Computed values

1. electron-impact dissociative attachment of ZnFI gas forming ZnF and I⁻: CCSD(T)//ωB97X-D3(BJ) (remark: not checked against measurements) thermochemical threshold at 0 K 0.33 eV
2. gas-phase ion-pair formation e⁻ + SiH3(NHtBu) → SiH2(NHtBu)⁺ + H⁻ + e⁻: CCSD(T)//ωB97X-D3(BJ) (remark: not checked against measurements) thermochemical threshold at 0 K 9.29 eV
3. gas-phase electron–SiBrI₂ collision process yielding the SiI₂⁺ fragment ion, a neutral Br atom and 2 free electrons: r²SCAN-D4//ωB97X-D3(BJ) (remark: not checked against measurements) thermochemical threshold at 0 K 11.02 eV
4. gas-phase EI fragmentation pathway SnBrI₃ + e⁻ → SnBrI₂ + I⁺ + 2e⁻: r²SCAN-D4//ωB97X-D3(BJ) (remark: not checked against measurements) thermochemical threshold at 0 K 12.57 eV
5. gas-phase EI fragmentation pathway AlF₂I + e⁻ → AlF₂ + I⁺ + 2e⁻: B2GP-PLYP-D3(BJ)//ωB97X-D3(BJ) (remark: not checked against measurements) thermochemical threshold at 0 K 13.72 eV
6. gas-phase dissociative electron attachment e⁻ + AlH(OMe) → Al(OMe) + H⁻: CCSD(T)//ωB97X-D3(BJ) (remark: not checked against measurements) thermochemical threshold at 0 K 0.69 eV
7. the gas-phase dissociative electron attachment e⁻ + CO(OH)2 → HOCO + OH⁻, parent molecule: carbonic acid: PBE0-D3(BJ)//ωB97X-D3(BJ) (remark: not checked against measurements) thermochemical threshold at 0 K 3.16 eV
8. the gas-phase dissociative electron attachment e⁻ + CF3SF5 → SF4CF3 + F⁻, parent molecule: trifluoromethylsulfur pentafluoride: ωB97M-V//ωB97X-D3(BJ) (remark: not checked against measurements) thermochemical threshold at 0 K 1.01 eV